DFT results

compound  space group  case  functional  remark  result  expt.
Fe3GaCd2  P4/mmm, #123  -  PBEsol+DMFT  -  largest lasting moment of a d shell in the paramagnet 2.300 μB; largest instantaneous moment of a d shell 2.548 μB  -
CoNi5Cu4  P4/mmm  -  PET-OMat-S (machine-learned potential)  -  lowest optical phonon at the zone centre (negative if imaginary) 62.48 cm⁻¹  -
CdPt2Al  P4/mmm, #123  -  MS-PBEl  -  volume 15.6 Å³ per atom  -
Ta5V3N6  C2/m, #12  -  r2SCAN  -  energy of formation -1.06 eV per atom  -
LiN3  R-3m, #166  +3.38% shear strain between [0001] and [1-100]  G0W0+BSE  -  binding energy of the lowest direct exciton 3.157 eV; refractive index at 589 nm with excitons 1.700  -
LiAg2BiSe4  I-4, #82  -  PET-MAD-S 1.6 (machine-learned potential)  -  elastic constant C44 11.57 GPa; Poisson's ratio (Hill average) 0.412  -
Zr3Pt2NiGe3  P3m1, #156  -  HSE06  -  lattice constant a 4.284 Å; lattice constant c 10.49 Å; density 9.367 g/cm³; mean distance to the nearest neighbour 2.584 Å; shortest distance from Pt to its first shell of neighbours 2.632 Å; longest distance from Pt to its first shell of neighbours 2.685 Å  -
C10H12Sb2O4  P-1  -  DSH  -  computed smallest direct gap 5.741 eV  -
Fe8Ag  I4/mmm, #139  -3.6% biaxial strain in the (001) plane  EAM (force field)  -  energy relative to the unstrained cell 18.37 meV/atom; mean in-plane stress, positive in tension -6.221 GPa  -
ZrAuCuIn  F-43m, #216  on the lattice of ZrRhCuIn  WC  -  density of states within about 0.2 eV of the Fermi level 0.355 states/eV per atom; mean Fermi velocity 6.347 10⁵ m/s  -
SnTe  Pm-3m, #221  -  HSE12  -  computed band gap 0.00 eV  SnTe (NaCl type, Fm-3m): band gap = 0.18 eV (300 K)
antifluorite Mg2Ge  Fm-3m  -1% biaxial strain in the (111) plane  SevenNet-l3i5+D3(BJ) (machine-learned potential)  -  volume 21.0 Å³ per atom  -
trirutile-type MgTa2O6  -  -1.5% biaxial strain in the (001) plane  MACE-MPA-0 (machine-learned potential)  -  energy relative to the unstrained cell 5.500 meV/atom; mean in-plane stress, positive in tension -5.088 GPa  -
C18H10Cl2O2Te2  P-1, #2  -  rVV10  -  mean electron mass 2.64 electron masses  -
Nb3Ru4In  R-3m, #166  +0.75% biaxial strain in the (0001) plane  HSE06  -  density of states within about 0.2 eV of the Fermi level 0.691 states/eV per atom; energy relative to the unstrained cell 2.353 meV/atom; mean in-plane stress, positive in tension 3.021 GPa  -
ZrTa3Pt2Ge4  P1, #1  -  HSE06  -  density of states within about 0.4 eV of the Fermi level 0.282 states/eV per atom  -
K2SrZn2Se3S  P-1, #2  -  PBEsol  doubtful: it relaxed to a cell whose proportions differ from the given one's by over 8%  computed band gap 1.76 eV  -
Al2NbW5  Cmmm, #65  -  PBEsol  -  lowest optical phonon at the zone centre (negative if imaginary) 46.69 cm⁻¹  -
ScBiGa2O6  P-3  on the lattice of YScGa2O6  r2SCAN  -  mean distance to the nearest neighbour 1.969 Å; mean distance from the Bi site to its first shell of neighbours 2.372 Å  -
IrPt4Al5  P4/mmm, #123  -  vdW-DF3-opt1  -  density of states within about 0.2 eV of the Fermi level 0.362 states/eV per atom  -
RaPdCl6  R-3m, #166  -  PBEsol  doubtful  mean electron mass 0.49 electron masses  -
NbRu4Mo5  P4/mmm, #123  -  PET-OMat-S (machine-learned potential)  without LO-TO splitting  top optical phonon 229 cm⁻¹  -
Sc2Si4O11  P-1, #2  +1.6% uniaxial strain along [100]  rev-vdW-DF2  doubtful  hole mass (harmonic mean over directions) 6.125 m_e  -
Zr2MoC2  P4/mbm  -  PET-OMAD-S (machine-learned potential)  -  lowest optical phonon at the zone centre (negative if imaginary) 135.5 cm⁻¹  -
W2Mo2S2Te5Se  Cm  -1.5% biaxial strain in the (001) plane  rev-vdW-DF2  -  hole mass (harmonic mean over directions) 1.236 m_e; energy relative to the unstrained cell 6.006 meV/atom; mean in-plane stress, positive in tension -2.716 GPa  -
PNi2GaO6  R3  -  HSE06  -  mean electron mass 0.40 electron masses  -
Nb10Mo  C2/m  at 2 GPa  HSE06  -  volume 17.4 Å³ per atom  -
KCuZnO2  C2/m  -  r2SCAN  -  density 4.354 g/cm³; mean distance to the nearest neighbour 2.069 Å; lattice constant a 12.64 Å; lattice constant b 3.209 Å; lattice constant c 7.796 Å; β of the conventional cell 105.3 °  -
Sc4PtAuAg6  I4mm, #107  -  r2SCAN+rVV10+SOC  -  energy of formation -0.51 eV per atom  -
WNi4  I4/m, #87  -1.2% uniaxial strain along [110]  r2SCAN  -  lattice constant c 3.541 Å; density 12.26 g/cm³; mean distance to the nearest neighbour 2.502 Å; shortest distance from Ni to its first shell of neighbours 2.499 Å; longest distance from Ni to its first shell of neighbours 2.547 Å; mean transverse strain 0.427 %  unstrained WNi4 (β, D1a MoNi4-type, I4/m): a = 5.73, c = 3.533 Å
FeN3O3Br  P6_3mc, #186  -  PBEsol  doubtful  mean electron mass 7.20 electron masses  -
IrRhSi2  P2_1/m, #11  -  r2SCAN  -  shortest distance from Ir to its first shell of neighbours 2.416 Å; longest distance from Ir to its first shell of neighbours 3.157 Å  -